Computed values

compound	symmetry	system	theory	remark	result
RuB2	Pmmn	Pd substituting for Ru, 1 in 16	optB88-vdW	-	D(E) averaged from about 0.4 eV below to about 0.4 eV above E_F 0.288 states/eV per atom
Hf12CoAgBi4	P-62m	-	PBE	-	D(E) averaged from about 0.4 eV below to about 0.4 eV above E_F 0.600 states/eV per atom; energy relative to the composition-weighted average of Hf6CoBi2 and Hf6AgBi2 in their P-62m forms -28.98 meV/atom
pyrite-type nickel disulfide	No. 205	neutral Ni-site vacancy (V(Ni)), supercell size: 24 atoms	LDA	-	D(E) averaged from about 0.4 eV below to about 0.4 eV above E_F 0.661 states/eV per atom
CrVSe2Te2	No. 187	neutral vanadium-site vacancy (v(V)), supercell size: 24 atoms	rev-vdW-DF2	doubtful	D(E) averaged from about 0.4 eV below to about 0.4 eV above E_F 0.596 states/eV per atom
Al3In	I4/mmm	-	PBE	-	D(E) averaged from about 0.4 eV below to about 0.4 eV above E_F 0.421 states/eV per atom
hexagonal close-packed ruthenium	-	neutral B interstitial (B(i)), supercell size: 36 atoms	PBE	-	D(E) averaged from about 0.4 eV below to about 0.4 eV above E_F 0.812 states/eV per atom
WTi3C4	No. 166	B incorporated on the C sublattice (B(C)) (next to 6 Ti), dopant: B, 6.25%	PBEsol	-	D(E) averaged from about 0.4 eV below to about 0.4 eV above E_F 0.290 states/eV per atom
HfTi2N3	No. 164	-	PBEsol	-	D(E) averaged from about 0.4 eV below to about 0.4 eV above E_F 0.364 states/eV per atom
Ga4AlAs2Sb3	No. 160	-	r²SCAN	-	D(E) averaged from about 0.4 eV below to about 0.4 eV above E_F 0.024 states/eV per atom
monoclinic tungsten diphosphide	-	neutral P-site vacancy (V(P)) (8-fold site), supercell size: 36 atoms	PBEsol	-	D(E) averaged from about 0.4 eV below to about 0.4 eV above E_F 0.381 states/eV per atom
PbGe	No. 216	Bi incorporated on the Pb sublattice (Bi(Pb)), dopant: Bi, 25%	SCAN	-	D(E) averaged from about 0.4 eV below to about 0.4 eV above E_F 0.262 states/eV per atom
VSiC2	No. 156	Bi incorporated on the vanadium sublattice (Bi(V)) (site 2 of 2), dopant: Bi, 25%	PBEsol	-	D(E) averaged from about 0.4 eV below to about 0.4 eV above E_F 0.289 states/eV per atom
sudburyite (palladium antimonide)	-	-	PBE	-	D(E) averaged from about 0.4 eV below to about 0.4 eV above E_F 0.440 states/eV per atom
CaZn2AsSb	P3m1	-	PBEsol	-	D(E) averaged from about 0.4 eV below to about 0.4 eV above E_F 0.059 states/eV per atom
CaCuP	No. 194	Cd incorporated on the Cu sublattice (Cd(Cu)), dopant: Cd, 12.5%	r²SCAN	doubtful	D(E) averaged from about 0.4 eV below to about 0.4 eV above E_F 0.206 states/eV per atom
Ag6InSn	No. 25	-	AM05	-	D(E) averaged from about 0.4 eV below to about 0.4 eV above E_F 0.308 states/eV per atom
LiMgPdSn-type VFeCoSi	-	-	PBE	-	D(E) averaged from about 0.4 eV below to about 0.4 eV above E_F 0.669 states/eV per atom; spin polarisation near the Fermi level 62.10 %; highest spin magnetic moment among all atomic sites 1.136 μ_B
WNb3S7Se	No. 156	neutral W-on-Nb antisite (W(Nb)) (site 3 of 3), supercell size: 36 atoms	GFN1-xTB (tight binding)	-	D(E) averaged from about 0.4 eV below to about 0.4 eV above E_F 0.716 states/eV per atom
ThAl4C4	I4/m	neutral C vacancy, 27-atom cell	r²SCAN	-	D(E) averaged from about 0.4 eV below to about 0.4 eV above E_F 0.138 states/eV per atom
Y2Th6P15Cl	No. 8	-	r²SCAN+SOC	doubtful: the average over energy may be far from the value at the Fermi level itself, and can even change the other way	D(E) averaged from about 0.4 eV below to about 0.4 eV above E_F 0.149 states/eV per atom
AgSnSe2	R-3m	Ti substituting for Sn, 25% Ti	rSCAN	-	D(E) averaged from about 0.4 eV below to about 0.4 eV above E_F 0.278 states/eV per atom
NbSe2	-	sheet	rSCAN	-	D(E) averaged from about 0.4 eV below to about 0.4 eV above E_F 0.689 states/eV per atom
TiNb2Co4Al5	No. 6	-	PBEsol	-	D(E) averaged from about 0.4 eV below to about 0.4 eV above E_F 0.778 states/eV per atom; energy relative to the composition-weighted average of Ti3Co4Al5 and Nb3Co4Al5 in their Pm forms -6.264 meV/atom
SrPd2Ge2	No. 139	As incorporated on the Ge sublattice (As(Ge)), 1 out of 10	optB88-vdW	-	D(E) averaged from about 0.4 eV below to about 0.4 eV above E_F 0.539 states/eV per atom
AlB2-type hafnium diboride	No. 191	N incorporated on the B sublattice (N(B)), 1 out of 16	PBEsol	-	D(E) averaged from about 0.4 eV below to about 0.4 eV above E_F 0.197 states/eV per atom
A15 Nb3In	-	-	PBEsol	-	D(E) averaged from about 0.4 eV below to about 0.4 eV above E_F 1.300 states/eV per atom
In2BiF	No. 129	Se incorporated on the Bi sublattice (Se(Bi)), dopant: Se, 12.5%	PBE+D3(BJ)	-	D(E) averaged from about 0.4 eV below to about 0.4 eV above E_F 0.282 states/eV per atom
TiTaCN	No. 160	neutral N-site vacancy (V(N)), supercell size: 28 atoms	PBEsol	-	D(E) averaged from about 0.4 eV below to about 0.4 eV above E_F 0.357 states/eV per atom
Zr4Al2CN	No. 164	neutral C-on-N antisite (C(N)), supercell size: 32 atoms	LDA	-	D(E) averaged from about 0.4 eV below to about 0.4 eV above E_F 0.372 states/eV per atom
Nb2CIn MAX phase	-	-	r²SCAN	-	D(E) averaged from about 0.4 eV below to about 0.4 eV above E_F 0.428 states/eV per atom
BaGaAu4	No. 191	-	PBEsol	-	D(E) averaged from about 0.4 eV below to about 0.4 eV above E_F 0.294 states/eV per atom
Ni2O3 (nickel(III) oxide)	No. 167	-	r²SCAN	-	D(E) averaged from about 0.4 eV below to about 0.4 eV above E_F 0.339 states/eV per atom; spin polarisation near the Fermi level 99.76 %; highest spin magnetic moment among all atomic sites 0.962 μ_B